First-principles data

1. WMo3S8 (space group Pmm2), -1.2% biaxial strain in the (010) plane: GFN1-xTB (tight binding) (remark: doubtful: it relaxed to a cell whose proportions differ from the given one's by over 8%) electron band mass 0.89 mₑ